crystal; space group; case; method; remark; calculated band gap [eV]; experimental value
C36H30S6; P-1; -; DFT (LDA); -; 1.21; -
GeSi7C2; R3m; -1.5% biaxial strain in the (11-20) plane, other dimensions held; GFN1-xTB (tight binding); -; 0.00; -
KVCl6; #216; -1% uniaxial strain along [111]; RS-DDH; -; 2.73; -
La2NSeF; #12; -; hybrid DFT (HSE06); -; 3.05; -
pyrite-type GeN2; #205; -1% uniaxial strain along [111]; r²SCANh; -; 3.89; -
NaF5; I41/amd; -; GW (G0W0@r²SCAN); -; 2.26; -
ZrSn3S5Te3; P3m1; at 1.5 GPa; LAK; -; 0.00; -
IrGe; #194; -; optB88-vdW; -; 0.00; IrGe (B13, MnP type, Pnma): band gap = 0 eV (a metal, no gap)
Cs4K2SbP; #187; -; hybrid DFT (HSE06); -; 0.70; -
Cu3Al2InSe6; #5; -; r²SCAN0; -; 2.53; -
Zr4ZnC2Bi; #187; +2% biaxial strain in the (10-10) plane; hybrid DFT (HSE06); -; 0.00; -
cubic TiS2; -; -2% biaxial strain in the (110) plane; DFT (r2SCAN); -; 0.00; unstrained TiS2 (P-3m1): band gap = 0.2 eV (approximate, degenerate semiconductor)
Ta3Nb2Rh; #123; +0.75% biaxial strain in the (001) plane; DFT (PBEsol); -; 0.00; -
TaPt2Ni; #139; +1% uniaxial strain along [001]; DFT (PBEsol); -; 0.00; -
PbReF6; #166; -; hybrid DFT (HSE06); -; 3.59; -
MgZn3Hg2Te6; C2; +0.8% biaxial strain in the (001) plane; revM11; -; 5.53; -
Ni2AgCu6Sn3; #44; -; SG4; -; 0.00; -
Ca2SiS4; #11; on the lattice of Sr2SiS4; DFT (r2SCAN); -; 3.12; -
C14H12N2S4; #2; at 2 GPa; DFT (LDA); -; 0.59; -
CsK2AsO4; I-42m; +1% uniaxial strain along [110], other dimensions held; DFT (r2SCAN); -; 4.17; -
In5Ga3Te8; #6; -; DFT (PBEsol); -; 0.00; -
Hg3Zn2S5; I-4m2; +1% uniaxial strain along [001]; MS0; -; 0.55; -
InGa7Se7S; #156; at 6 GPa; rev-vdW-DF2; -; 0.69; -
Pd4Cd3Al; #139; -; N12; doubtful: it relaxed to a cell whose proportions differ from the given one's by over 8%; 0.00; -
Nb6MoRu; I4/mmm; +2.4% shear strain between [110] and [001]; DFT (LDA); -; 0.00; -
Li9Zn2; #12; -; vdW-DF-cx; -; 0.00; -
ω-Ti; -; +1% uniaxial strain along [0001]; rMS-RPBEl; -; 0.00; unstrained Ti (P63/mmc): band gap = 0 eV (a metal, no gap)
LuCuO3; #57; -; DFT (PBEsol); -; 0.71; -
NbCo6Si5; #65; at 6 GPa; mBEEF; -; 0.00; -
PbSi9C2; P3m1; -; hybrid DFT (HSE06); -; 0.00; -
In2GaAlO6; Cm; -; mBJ; -; 3.76; -
TiGeO4; #82; +1.5% biaxial strain in the (001) plane; hybrid DFT (HSE06); -; 6.26; -